TPSS predicts that Ga5Al3Sb7As (Pm) (remark: doubtful: it includes the strain energy of another functional's geometry) has a ΔE_mix vs. Amm2 Ga5Al3Sb8 and Amm2 Ga5Al3As8 of 18.25 meV atom⁻¹.